DFT results

r2SCAN+rVV10 run on Cs2HfI2Br4 (No. 139) finished: VB1–VB2 splitting = 0.00 eV
r2SCAN meta-GGA run on KY2NbO6 (No. 12) finished: VB1–VB2 splitting = 0.09 eV
r2SCAN+rVV10 run on Sr2LaAgSe4 (No. 10) finished: VB1–VB2 splitting = 0.17 eV
r2SCAN+rVV10 run on Fr2RbScCl6 (No. 225) finished: VB1–VB2 splitting = 0.00 eV
r2SCAN meta-GGA run on InTa3(PO4)6 (Pc) finished: VB1–VB2 splitting = 0.00 eV
r2SCAN+rVV10 run on C26H31N3O6 (No. 1) finished: VB1–VB2 splitting = 0.21 eV
r2SCAN meta-GGA run on ZnGaAlS4 (No. 82) finished: VB1–VB2 splitting = 0.00 eV
r2SCAN meta-GGA run on TlSmMo2O8 (No. 60) finished: VB1–VB2 splitting = 0.00 eV
r2SCAN+rVV10 run on C12H12BBrCdN8 (No. 85) finished: VB1–VB2 splitting = 0.00 eV
r2SCAN meta-GGA run on LaThTaN4 (No. 107) finished: VB1–VB2 splitting = 0.41 eV
r2SCAN meta-GGA run on indium(III) sulfide (No. 11) finished: VB1–VB2 splitting = 0.00 eV
r2SCAN+rVV10 run on C13H19NO7 (No. 4) finished: VB1–VB2 splitting = 0.17 eV
r2SCAN+rVV10 run on C5H6O3 (No. 14) finished: VB1–VB2 splitting = 0.00 eV
r2SCAN+rVV10 run on FrCu3S2 (No. 164) finished: VB1–VB2 splitting = 0.00 eV
r2SCAN meta-GGA run on NaSb(SO4)2 (No. 12) finished: VB1–VB2 splitting = 1.03 eV
r2SCAN meta-GGA run on NaLi2GaSb2 (Pmc21) finished: VB1–VB2 splitting = 0.06 eV
r2SCAN meta-GGA run on strontium tungstate (No. 125) finished: VB1–VB2 splitting = 0.00 eV
r2SCAN+rVV10 run on Cs2Rb2OI2 (No. 139) finished: VB1–VB2 splitting = 0.00 eV
r2SCAN meta-GGA run on Cd2ZrSnO6 (No. 146) finished: VB1–VB2 splitting = 0.00 eV
r2SCAN meta-GGA run on RbK2In3F12 (R-3m) finished: VB1–VB2 splitting = 0.00 eV
r2SCAN+rVV10 run on C12H17NO3S (No. 2) finished: VB1–VB2 splitting = 0.00 eV
r2SCAN meta-GGA run on Rb2K5Au3O2 (I4/mmm) finished: VB1–VB2 splitting = 0.00 eV
r2SCAN+rVV10 run on C4H2CdN2O2 (No. 15) finished: VB1–VB2 splitting = 0.00 eV
r2SCAN+rVV10 run on Cs2RbAlAs2 (No. 72) finished: VB1–VB2 splitting = 0.33 eV